Formula & Space group & observed & Theory & Formation enthalpy [eV per atom] \\
\hline
K2Mg7Sn2As8 & P-4m2 & - & r2SCAN+rVV10 & -0.61 \\
NiTcSi₁₄N₃₂ & No. 2 & - & DFT-r2SCAN & -0.47 \\
NaSr₂Y₂Os₆Si₆ & No. 139 & - & DFT-r2SCAN & -0.63 \\
Zr₄O₆(OH)₄·H₂O & No. 15 & - & DFT-r2SCAN & -2.55 \\
NaY2S3 & P63/mmc & - & DFT-r2SCAN & -2.16 \\
Y₄Hf₃O₁₂ & No. 2 & - & DFT-r2SCAN & -3.88 \\
W₂Co₃Si & No. 194 & - & DFT-PBEsol & -0.36 \\
Dy₂ScSi₂ & No. 127 & - & DFT-r2SCAN & -0.84 \\
Gd₃O(CO₃)₃(OH) & No. 159 & - & DFT-r2SCAN & -2.45 \\
LaYZr₂S₆ & No. 11 & - & DFT-r2SCAN & -2.12 \\
InGaTe₂ & No. 160 & - & r2SCAN+rVV10 & -0.27 \\
Ag3AuTe2 & I4132 & - & r2SCAN+rVV10 & -0.08 \\
ZrRe15O32 & C2 & - & DFT-r2SCAN & -1.73 \\
ThSnO₄ & No. 13 & - & HSE06+D3 & -2.86 \\
Pt₅Cd₃ & No. 123 & - & DFT-r2SCAN & -0.31 \\
Mg3(AsO4)2 & P21/c & Mg3(AsO4)2 (phase not stated): formation enthalpy = -712.6 kcal/mol (single crystal) & DFT-HSE06 & -2.12 \\